- TiMoCo4 [R-3m]: DFT-r2SCAN (remark: doubtful) formation energy -0.08 eV per atom
- Si3Ge5 [P3m1]: PET-OMat-S (machine-learned potential) formation energy 0.02 eV per atom